Calculated properties

compound; symmetry; case; method; result
PbSnTe2; R-3m; -; strained cells' stresses (r²SCAN+rVV10); P-wave modulus M as provided to AMSET 85 GPa
orthorhombic Zn₃Te₂Se; Imm2, No. 44; temperature: 900, bands: hse06, carriers: holes, doping: 19; perturbation theory (r²SCAN); high-frequency dielectric constant ε∞ used in the AMSET calculation 7.4
orthorhombic Mn₃As(010); Cmcm, No. 63; -; r2SCAN meta-GGA; E_surf 0.82 J/m²
ScZr4N; C2/c; -; r2SCAN meta-GGA; volume 20.3 Å³/atom
La2O2(O2); C2/m; -; r2SCAN meta-GGA; "D_calc 6.10 g cm⁻³; energy relative to competing phases -67 meV/atom; atomization energy per atom 6.35 eV/atom"
tetragonal dinickel nitride (Ni₂N); P4/mmm, No. 123; -; r²SCAN+DMFT at 600 K with no U on the anions; "optical spectral weight ratio SW_DMFT/SW_band (0.5 eV cutoff) 84 %; T_vis of a 10 nm metal film from DMFT 32 %; solar absorptance αs of a planar surface (DMFT) 39.8 %; α_DMFT(λ = 5000 nm) 41.8 per μm; 5000 nm optical reflectivity within DMFT 94 %; Eg from paramagnetic DMFT optics 0.0 eV"
triclinic Cu₁₃Si₂; P-1, No. 2; -; r²SCAN+rVV10; net magnetic moment μ 0.00 μB/atom
cubic NaB₆; Pm-3m, No. 221; -; r2SCAN meta-GGA; B0 140 GPa